Simulation summary

Zn₆Se₅S (P31m) by LDA (remark: doubtful: it includes the strain energy of another functional's geometry) → energy of mixing ΔE_mix (reference states: ZnS and ZnSe, both in space group P63mc) 3.542 meV per atom